Compound	Symmetry	Case	Method	Remark	ΔE_f [eV/atom]	lab value
ordered In0.8Al0.2P0.2As0.8	Imm2	-	PET-OMAD-S (machine-learned potential)	-	-0.24	-
Zr2Si	P6_3/mmc	-	SevenNet-l3i5 (machine-learned potential)	-	-0.62	Zr2Si (CuAl2 type, I4/mcm): formation enthalpy = -50 kcal/mol (298 K)
FeCo3Pd	P-1	P-1 order with 62% unlike pairs	HSE06 hybrid DFT	doubtful: it includes the strain energy of another functional's geometry	-0.14	-
MgNi6As4	P-6m2	-	BEEF-vdW	-	-0.27	-
C8H9NSe	P-1	-	r2SCAN+rVV10	doubtful: it includes the strain energy of another functional's geometry	-0.05	-
V2CrRh5	Cm	-	r2SCAN+rVV10	doubtful	-0.29	-
CoNi3Cu2	P3m1	-	mBEEF	doubtful: it includes the strain energy of another functional's geometry	0.02	-
PuPd3C	Pm-3m	-	DFT (PBEsol)	-	-0.03	-